Computed values

compound; symmetry; functional; remark; HSE06 mean altermagnetic band splitting [eV]
copper chromate (CuCrO4); Cmcm, No. 63; a test of r2SCAN+U's magnetic order (no splitting calculated); -; 0.000
Cr(OH)Cl2; Fddd; HSE06 hybrid DFT; -; 0.044
sodium manganese dioxide (NaMnO2); C2/c, No. 15; a study of an altermagnet's splitting in HSE06 (with r2SCAN's k-mesh correction); from a coarse k-mesh; 0.141
InOsO4; I4_1md, No. 109; HSE06 hybrid DFT; -; 0.122
Cu12Mo3O16(SO4)5; Pm, No. 6; a test of r2SCAN+U's magnetic order (no splitting calculated); not an altermagnet; 0.000
SCBO (SrCu2(BO3)2); I-42m, No. 121; a study of an altermagnet's splitting in HSE06 (with r2SCAN+U's k-mesh correction); from a coarse k-mesh; 0.047
MnFeO3; Cc, No. 9; HSE06 hybrid DFT; -; 0.060
CaCu2(BO3)2; I-42m; HSE06 hybrid DFT; -; 0.007
Ti6VTc3O20; I4_1md, No. 109; a test of r2SCAN+U's magnetic order (no splitting calculated); not an altermagnet; 0.000
Cu2CrO5; C2/c; a study of an altermagnet's splitting in HSE06 (with r2SCAN+U's k-mesh correction); from a coarse k-mesh; 0.055
vanadium dioxide (VO2); C2/c, No. 15; a test of r2SCAN+U's magnetic order (no splitting calculated); not an altermagnet; 0.000
KTeCl6; C2/c, No. 15; a test of r2SCAN+rVV10's magnetic order (no splitting calculated); not an altermagnet; 0.000
NaVWI6; P42/m; HSE06 hybrid DFT; -; 0.046
LiMo2O4; Imma, No. 74; a test of r2SCAN+U's magnetic order (no splitting calculated); not an altermagnet, but too close in energy to one to be ranked; 0.000
cubic LaCuO3; -; a test of r2SCAN+U's magnetic order (no splitting calculated); not an altermagnet; 0.000
Fe2V2O7; C2/c, No. 15; HSE06 hybrid DFT; -; 0.011
grattarolaite (Fe3O3(PO4)); R3m, No. 160; a test of r2SCAN+U's magnetic order (no splitting calculated); -; 0.000
Cs4VS4; P42/nmc; a test of r2SCAN+rVV10's magnetic order (no splitting calculated); not an altermagnet; 0.000
CuHg(SeO3)2; P2_1/c, No. 14; a test of r2SCAN's magnetic order (no splitting calculated); -; 0.000
CsMn2TlSb2; P4mm, No. 99; a test of r2SCAN+rVV10's magnetic order (no splitting calculated); not an altermagnet; 0.000
Co2Fe6VO8(PO4)3; P1, No. 1; a test of r2SCAN+U's magnetic order (no splitting calculated); not an altermagnet; 0.000
LiVF3; R3c; a test of r2SCAN+U's magnetic order (no splitting calculated); not an altermagnet; 0.000
CrCl2; P21/c; a test of r2SCAN+rVV10's magnetic order (no splitting calculated); -; 0.000
CoTiO4; I4_1md, No. 109; a test of r2SCAN+U's magnetic order (no splitting calculated); not an altermagnet; 0.000
BiFe2AsO6; Cmc2_1, No. 36; HSE06 hybrid DFT; -; 0.085
MoBO3; R-3c, No. 167; a test of r2SCAN's magnetic order (no splitting calculated); not an altermagnet; 0.000
CaCuO2; Cmmm, No. 65; a test of r2SCAN+U's magnetic order (no splitting calculated); not an altermagnet; 0.000
InRuO4; I4_1md, No. 109; HSE06 hybrid DFT; -; 0.074
Sr4Y4Mn2Fe3Zr3O24; Cc, No. 9; HSE06 hybrid DFT; -; 0.279
MnFeF6; P-3, No. 147; a test of r2SCAN+U's magnetic order (no splitting calculated); not an altermagnet; 0.000
nickel(II) oxide (NiO); Fm-3m, No. 225; a test of r2SCAN+U's magnetic order (no splitting calculated); -; 0.000
V2MoO6; P2_1/c, No. 14; a test of r2SCAN+U's magnetic order (no splitting calculated); not an altermagnet; 0.000